First-principles data

1. SiMe3(OH) adsorbed on hydroxylated α-Al2O3(0001), with 15.3 bridging OH per nm², non-dissociative adsorption, θ = 0.73 nm⁻²: r2SCAN+rVV10 surface deformation energy 0.08 eV, E(adsorbate in adsorbed geometry) − E(relaxed free adsorbate) 0.07 eV, interaction energy between the distorted adsorbate and distorted surface -1.09 eV, non-local dispersion part of the adsorption energy -0.30 eV
2. breakdown of CH3C(CH)N already adsorbed on tungsten (110) into CH3CN* and CH*: RPBE//rev-vdW-DF2 (remark: not checked against measurements) reaction energy at infinite separation of the adsorbed species -0.96 eV
3. copper in Fm-3m, foreign Ru atom on the (111) crystal face, substitutional Ru in the topmost Cu layer at the base of a close-packed step (type B, triangular microfacet), Ru–Ru spacing 7.6 Å along the step, unreconstructed vicinal (332) with 11.7 Å terraces: PBEsol local magnetic moment on Ru 0.0 μB
4. α-aluminum fluoride in R-3c, Y_Al defect: r2SCAN unpaired electron count at charge +1 1, unpaired electron count at charge 0 0.0
5. Sn3Hf5 in P63/mcm, r2SCAN-relaxed structure: HSE06 + Boltzmann transport with a constant mean free path (remark: the same calculation in r2SCAN missed its lab check) 295 K ordinary Hall coeff. (low field, B along a, − for electrons, + for holes) -0.631 ×10⁻¹⁰ m³/C, low-field ordinary R_H (295 K, H ∥ c) 15.3 ×10⁻¹⁰ m³/C, orientationally averaged weak-field ordinary Hall coefficient at 295 K 4.67 ×10⁻¹⁰ m³/C
6. a single Ir adatom on one layer of pseudomorphic Ir on Rh(111): transition-state theory on PBEsol (remark: not checked against measurements; the added element's arrangement is assumed) single-path hopping rate in the most favorable direction at 25 °C 2.2e+06 s⁻¹, single-path hopping rate in the most favorable direction at 100 °C 3.6e+07 s⁻¹, single-path hopping rate in the most favorable direction at 250 °C 8.7e+08 s⁻¹, single-path hopping rate in the most favorable direction at 400 °C 5.1e+09 s⁻¹
7. N/Ru(0001) with 1.3 N atoms nm⁻² adsorbed on the originally clean surface, lateral cell area of 0.76 nm²: r2SCAN+rVV10 mean Bader charge (added N bonded to 3 Ru, in an hcp hollow) -0.92 e, mean N-Ru bond length (added N bonded to 3 Ru, in an hcp hollow) 1.912 Å
8. β-Si3N4(0001) with 6.0 NH2 and 6.0 NH per nm², band of the antisymmetric Mo-F stretch of F bonded to Mo (mixed with the wag of NH2 bonded to Si; motion of the slab's own bonds; 5 modes per cell) at the reacting site before the step N-MoF5* + N2H4 → N-MoF4(NHNH2)* + HF (earlier: MoF6 binds at N-H and loses F as HF; one surface proton had also moved), 1.5 nm² cell: r2SCAN+rVV10 (remark: less sure, as it couples to atoms that were held) proportion of the band due to the named motion 42 %
9. amorphous In-Ga oxide (In:Ga = 1:1), random O atom, defect-free: r2SCAN with half a core hole (remark: such values missed their lab check; a learned potential made the glass) photon energy at which the O K-edge absorption cross-section rises to 0.25 Mb (mean of 32 sites, 1 eV broadening, calibrated on the experimental ZnO peak) 531.98 eV, 32-site minimum of the O K-shell photoabsorption threshold E_th (0.25 Mb crossing, 1 eV smearing, calibrated to the experimental ZnO peak position) 530.78 eV, highest O K-edge XAS onset energy among 32 sites (at a cross section of 0.25 Mb, broadened by 1 eV, aligned to the experimental ZnO peak) 532.90 eV, standard deviation (1σ) of the O K-edge absorption onset over 32 sites 0.53 eV, O K-edge XANES onset at 0.25 Mb (mean of the 7 sites with 2 In and 1 Ga nearest neighbours, broadened by 1 eV, energy scale aligned to the measured ZnO peak) 531.68 eV, O K-edge XANES onset at 0.25 Mb (mean of the 6 sites with 2 In and 2 Ga nearest neighbours, broadened by 1 eV, energy scale aligned to the measured ZnO peak) 532.27 eV
10. dried a-SiO2 with strained, exposed Si atoms and 1.4 free OH groups per nm², C atom (bonded to 3 C and Ru; one of 3 alike) of intact adsorbed (2,4-dimethylpentadienyl)(ethylcyclopentadienyl)ruthenium, adsorbed at an areal density of 0.69/nm²: r2SCAN on r2SCAN+rVV10 geometries (remark: one small patch, and a learned potential made the glass; the surface is metastable, as it has a lower form) C Bader charge (ground state) -0.07 e, Q_Bader of C (final state, incl. core-hole charge) -1.19 e, screening electrons gained by the adsorbate with the core hole (Bader count, which overstates charge transfer) 0.10, range (max − min) of C 1s shifts over like atoms in the initial-state approximation 0.31 eV
11. SiH4 adsorbed on bare Si(100), with buckled dimers (p(2×2)), coverage 0.85 per nm², intact: rev-vdW-DF2//r2SCAN+rVV10 (remark: the same calculation in r2SCAN+rVV10 missed its lab check; at best metastable, as a reacted form is lower in r2SCAN+rVV10) electronic adsorption energy ΔE_ads, exothermic negative -0.39 eV
12. one Pt atom on free-standing pristine monolayer 1H-MoSe2, where it lands, in a periodic sheet of 81 atoms: r2SCAN+rVV10 highest occupied molecular orbital (HOMO) energy with respect to the vacuum on the atom's side of the sheet -5.45 eV, bottom empty electronic level, measured from the vacuum level on the side where the atom sits -3.92 eV
13. wurtzite aluminum nitride, Zr_Al defect, spin magnetic moments of 0 and 1 μB in charge states +1 and 0, respectively: DD-r2SCAN (remark: the carrier changes its orbital on the way; such barriers missed their lab check, and real ones can be far lower) Marcus-theory energy barrier to electron capture, initial charge +1 0.15 eV
14. an O vacancy in a stack of monoclinic HfO2(010) between TiN(001) electrodes with 7.5 more O per nm², 1.6 Å from the electrode's outer plane at interface 1, at a site bonded to 1 Hf + 1 Ti, 9.4×10¹³ per cm²: LAK (remark: one site in one model; only metastable here; only its sign was checked against measurements) ΔΦ_e, positive for increasing effective work function -0.22 eV
15. the aqueous cleavage of the Si-N bond of Si(NH2)3-N(CH3)2 (a cluster model of SiCN) by water, 3 further explicit waters, in pure water, associative path: ωB97M-V/SMD//B3LYP-D4 (remark: this method missed its lab check; the change with temperature is unreliable; ωB97M-V's Si-N barriers are far below those from measured etch rates) Δ‡G at 80 °C (greatest increase from the reactants or any preceding local minimum) 61.4 kJ mol⁻¹, per-bond log10 TST rate (rate in s⁻¹) in water alone at T = 80 °C 3.8, Δ‡G at 160 °C (greatest increase from the reactants or any preceding local minimum) 74.2 kJ mol⁻¹, per-bond log10 TST rate (rate in s⁻¹) in water alone at T = 160 °C 4.0
16. gas-phase electron-impact dissociative ionization e + MnO(OH) → MnO⁺ + OH + 2e: CCSD(T)//ωB97X-D3(BJ) (remark: not checked against measurements) thermodynamic energy threshold E_thr at 0 K 12.40 eV